Computed values

Within TASK, an O vacancy with 2 N in place of 2 O beside it near the interface of amorphous HfO2 on amorphous InGaZn4O7 (0.6 Å into the amorphous InGaZn4O7 from interface 1) (remark: one site in one model; a metastable level in HSE06; the glass itself may hold the carrier; the defect moves or rebonds away from this site; includes a wider rearrangement of the stack; the same calculation in HSE06 missed its lab check) is found to have an E_t − E_v (+2/+1), a-InGaZn₄O₇ of 1.84 eV. O vacancy with 2 added H atoms near the amorphous Al₂O₃/amorphous InGaZn₄O₇ interface (distance from interface 1 into the amorphous InGaZn₄O₇: 2.2 Å) was studied in TASK (remark: one site in one model; one charge is only metastable; the glass itself may hold the carrier; the same calculation in HSE06 missed its lab check), where its E_t − E_v (+1/0), a-InGaZn₄O₇ equals -0.25 eV.